## PbTi0.25Ge0.75O3/NaSbO3 on NaNbO3(001)
a dielectric-dependent hybrid+SOC results
remark: this method failed a lab check: barrier for electrons
conduction-band offset (NaSbO3 minus PbTi0.25Ge0.75O3): -0.991 eV

## cubic SrO (100)/trigonal Tm2O2S (01-11) stack
r2SCAN+rVV10 results
interfacial work of separation: 0.912 J/m²
minimum interfacial distance: 2.33 Å
potential step due to the interface dipole: -1.62 eV

## cubic K2S (111)/cubic Na2Te (111) interface
r2SCAN+rVV10 with HSE06 band edges results
valence-band offset (K2S minus Na2Te): -0.0712 eV
conduction-band offset (K2S minus Na2Te): 0.564 eV

## tetragonal ZnF2 (110)/tetragonal AgAlTe2 (101) stack
r2SCAN+rVV10 results
interfacial work of separation: 0.805 J/m²
minimum interfacial distance: 1.77 Å
potential step due to the interface dipole: -0.416 eV